Computed values

the solution-phase reaction Si(CH3)(OSiH3)3 + H3PO4 → CH4 + Si(OSiH3)3(OP(O)(OH)2) with water as the solvent (undissociated molecules at 1 mol/L in pure water, no explicit solvent) was studied in DLPNO-CCSD(T)/CBS//B3LYP-D4 plus ωB97M-V/SMD solvation (remark: checked against only a few measurements), where its ΔG of reaction (25 °C) equals -90.4 kJ/mol.

the reaction H2O2 + GeF(OH)2(OSiH3) → GeF(OH)2(OOH) + SiH3(OH) in aqueous solution (undissociated molecules at 1 mol/L in pure water, no explicit solvent) was studied in r2SCAN-D4/SMD//B3LYP-D4 (remark: checked against only a few measurements), where its ΔG of reaction (25 °C) equals 18.2 kJ/mol.